DFT results

Pca2₁ HfO₂ with 6.25% Sn on the cation sites, (111) film at 0% biaxial strain, one quasi-random Hf30Sn2O64 cell, uniform polarization reversal with oxygen crossing the cation planes, through Pbcm by DFT (PBEsol) (remark: the same calculation in r2SCAN+rVV10 missed its lab check; real films switch at far lower fields) => intrinsic E_c from the steepest slope of the path (forward) 17.5 MV/cm, intrinsic coercive field from the maximum slope of the switching path, backward 17.8 MV/cm
La,Sc-codoped polar orthorhombic (Pca2_1) ZrO₂ with La on 3.12% and Sc on 3.12% of the cation sites and compensating vacancies on 1.56% of the O sites, stress-free, one quasi-random Zr30LaScO63 cell, uniform polarization reversal with oxygen crossing the cation planes, through Pbcm by DFT-LDA (remark: the same calculation in r2SCAN+rVV10 missed its lab check; real films switch at far lower fields) => intrinsic E_c from the steepest slope of the path (forward) 14.8 MV/cm, intrinsic coercive field from the maximum slope of the switching path, backward 15.1 MV/cm
wurtzite ZnO with Ca on 8.33% of the cation sites, (0001) film at +2% biaxial strain, one quasi-random Zn44Ca4O48 cell, uniform polarization reversal through the layered hexagonal structure by DFT (PBEsol) (remark: the same calculation in r2SCAN+rVV10 missed its lab check; real films switch at far lower fields) => intrinsic E_c from the steepest slope of the path (forward) 17.3 MV/cm, intrinsic coercive field from the maximum slope of the switching path, backward 17.5 MV/cm
polar orthorhombic (Pca21) ZrO2 with Ga on 6.25% of the cation sites and compensating vacancies on 1.56% of the O sites, (001) film at +2% biaxial strain, one quasi-random Zr30Ga2O63 cell, uniform polarization reversal with oxygen crossing the cation planes, through Pbcm by DFT (PBEsol) (remark: the same calculation in r2SCAN+rVV10 missed its lab check; real films switch at far lower fields) => intrinsic E_c from the steepest slope of the path (forward) 15.9 MV/cm, intrinsic coercive field from the maximum slope of the switching path, backward 14.1 MV/cm
polar orthorhombic (Pca21) ZrO2 with Sn on 6.25% of the cation sites, (111) film at -2% biaxial strain, one quasi-random Zr30Sn2O64 cell, uniform polarization reversal with the polar and spacer layers swapping roles by DFT (PBEsol) (remark: the same calculation in r2SCAN+rVV10 missed its lab check; real films switch at far lower fields) => intrinsic E_c from the steepest slope of the path (forward) 8.3 MV/cm, intrinsic coercive field from the maximum slope of the switching path, backward 8.3 MV/cm
polar orthorhombic (Pca21) ZrO2 with Al on 3.12% of the cation sites and Cl on 1.56% of the anion sites, stress-free, one quasi-random Zr31AlO63Cl cell, uniform polarization reversal through the tetragonal structure by r2SCAN meta-GGA (remark: the same calculation in r2SCAN+rVV10 missed its lab check; real films switch at far lower fields) => intrinsic E_c from the steepest slope of the path (forward) 9.6 MV/cm, intrinsic coercive field from the maximum slope of the switching path, backward 3.6 MV/cm
polar orthorhombic (Pca21) Hf0.5Zr0.5O2 with Sr on 3.12% of the cation sites and compensating vacancies on 1.56% of the O sites, (111) film at +3% biaxial strain, one quasi-random Zr16Hf15SrO63 cell, uniform polarization reversal with oxygen crossing the cation planes, through Pbcm by DFT-LDA (remark: the same calculation in r2SCAN+rVV10 missed its lab check; real films switch at far lower fields) => intrinsic E_c from the steepest slope of the path (forward) 19.9 MV/cm, intrinsic coercive field from the maximum slope of the switching path, backward 17.6 MV/cm
Hf₀.₅Zr₀.₅O₂ (polar orthorhombic Pca2₁) doped with Zn on 3.12% of the cation sublattice and charge-balanced by vacancies on 1.56% of O sites, (111) film at 0% biaxial strain, one quasi-random Zr16Hf15ZnO63 cell, uniform polarization reversal through the tetragonal structure by DFT-LDA (remark: the same calculation in r2SCAN+rVV10 missed its lab check; real films switch at far lower fields) => intrinsic E_c from the steepest slope of the path (forward) 10.7 MV/cm, intrinsic coercive field from the maximum slope of the switching path, backward 9.7 MV/cm
ZnO (wurtzite), Li content 8.33% and B content 8.33% of cation sites, stress-free, one quasi-random Zn40Li4B4O48 cell, uniform polarization reversal through the layered hexagonal structure by r²SCAN+rVV10 (remark: this method missed its lab check; real films switch at far lower fields) => intrinsic E_c from the steepest slope of the path (forward) 15.8 MV/cm, intrinsic coercive field from the maximum slope of the switching path, backward 22.8 MV/cm
GaN (wurtzite), Mg content 16.7% and Hf content 16.7% of cation sites, (0001) film at -2% biaxial strain, one quasi-random Ga32Mg8Hf8N48 cell, uniform polarization reversal through the layered hexagonal structure by r²SCAN+rVV10 (remark: this method missed its lab check; real films switch at far lower fields) => intrinsic E_c from the steepest slope of the path (forward) 35.9 MV/cm, intrinsic coercive field from the maximum slope of the switching path, backward 36.2 MV/cm
nonstoichiometric wurtzite-type Zn₀.₆₇Mg₀.₃₃O in which 4.17% of the oxygen positions are left empty and uncompensated, stress-free, one quasi-random Zn32Mg16O46 cell, uniform polarization reversal through the layered hexagonal structure by r2SCAN meta-GGA (remark: the same calculation in r2SCAN+rVV10 missed its lab check; real films switch at far lower fields) => intrinsic E_c from the steepest slope of the path (forward) 12.8 MV/cm, intrinsic coercive field from the maximum slope of the switching path, backward 13.2 MV/cm
Ba,Ta-codoped polar orthorhombic Hf₀.₅Zr₀.₅O₂ (Pca2₁) with 6.25% Ba and 12.5% Ta on the cation sites, stress-free, one quasi-random Hf13Zr13Ta4Ba2O64 cell, uniform polarization reversal through the tetragonal structure by r²SCAN+rVV10 (remark: this method missed its lab check; real films switch at far lower fields) => intrinsic E_c from the steepest slope of the path (forward) 12.5 MV/cm, intrinsic coercive field from the maximum slope of the switching path, backward 13.6 MV/cm
polar orthorhombic (Pca21) ZrO₂, (011) film at 0% biaxial strain, uniform polarization reversal with the polar and spacer layers swapping roles by DFT (PBEsol) (remark: the same calculation in r2SCAN+rVV10 missed its lab check; real films switch at far lower fields) => intrinsic E_c from the steepest slope of the path (forward) 10.2 MV/cm, intrinsic coercive field from the maximum slope of the switching path, backward 10.2 MV/cm
Si,Sn-codoped polar orthorhombic HfO₂ (Pca2₁) with 3.12% Si and 3.12% Sn on the cation sites, stress-free, one quasi-random Hf30SiSnO64 cell, uniform polarization reversal with the polar and spacer layers swapping roles by r2SCAN meta-GGA (remark: the same calculation in r2SCAN+rVV10 missed its lab check; another path to the same state is lower; real films switch at far lower fields) => intrinsic E_c from the steepest slope of the path (forward) 13.7 MV/cm, intrinsic coercive field from the maximum slope of the switching path, backward 13.5 MV/cm
wurtzite ZnO with Ga on 12.5% of the cation sites and compensating vacancies on 6.25% of the cation sites, stress-free, one quasi-random Zn39Ga6O48 cell, uniform polarization reversal through the layered hexagonal structure by DFT (PBEsol) (remark: the same calculation in r2SCAN+rVV10 missed its lab check; real films switch at far lower fields) => intrinsic E_c from the steepest slope of the path (forward) 14.5 MV/cm, intrinsic coercive field from the maximum slope of the switching path, backward 12.2 MV/cm
polar orthorhombic (Pca21) ZrO₂ with Se on 3.12% of the anion sites, stress-free, Zr32O62Se2 cell, uniform polarization reversal with oxygen crossing the cation planes, through Pbcm by DFT (PBEsol) (remark: the same calculation in r2SCAN+rVV10 missed its lab check; real films switch at far lower fields) => intrinsic E_c from the steepest slope of the path (forward) 10.4 MV/cm, intrinsic coercive field from the maximum slope of the switching path, backward 10.4 MV/cm